Computed values

TASK on r²SCAN geometries run on V-doped 3C-SiC (F-43m, 7.6×10²⁰ cm⁻³, 1.56% of Si sites substituted), periodic array of neutral dopants, at the undoped r2SCAN lattice, site symmetry -42m, no spin-orbit coupling (remark: not checked against measurements; another form is close in energy, and other methods may prefer it) finished: calculated centre of the lowest majority-spin V d defect level in the gap relative to the valence-band edge = 1.36 eV, calculated bottom of the lowest majority-spin V d level in the gap (above the valence band edge) = 1.29 eV, calculated top of the lowest majority-spin V d-derived in-gap level above the valence band maximum = 1.41 eV, occupancy of the lowest-lying majority-spin V d gap state = 100 %, share on V of the lowest majority-spin V d level in the gap = 82 %
r²SCAN run on 3C-SiC (F-43m) with V on 3.12% of the C sites (1.5×10²¹ cm⁻³), periodic array of neutral dopants, at the undoped r2SCAN lattice, site symmetry 3m, no spin-orbit coupling (remark: not checked against measurements; its carriers are neither clearly free nor bound; the valence band edge is ill-defined) finished: calculated centre of the lowest majority-spin V d defect level in the gap relative to the valence-band edge = 0.36 eV, calculated bottom of the lowest majority-spin V d level in the gap (above the valence band edge) = 0.18 eV, calculated top of the lowest majority-spin V d-derived in-gap level above the valence band maximum = 0.51 eV, occupancy of the lowest-lying majority-spin V d gap state = 100 %, share on V of the lowest majority-spin V d level in the gap = 46 %